[DFT (PBEsol)] chalcopyrite MgSnP2: elastic constant C44 = 36.84 GPa, highest zone-centre vibration of the computed cell = 359.7 cm⁻¹, Poisson's ratio (Hill average) = 0.313, longitudinal speed of sound in a polycrystal = 5.271 km/s, transverse speed of sound in a polycrystal = 2.749 km/s, elastic Debye temperature = 313.9 K
[N12-SX] HfZrMoIr (P4mm, tetragonal): calculated band gap = 0.00 eV
[PET-OMat-S+D3(BJ) (machine-learned potential)] NaMgAsO4 (I-4): volume = 15.3 Å³ per atom
[hybrid DFT (HSE06)] Zn6In2N (Fm-3m, cubic) (remark: without LO-TO splitting): top optical phonon = 240 cm⁻¹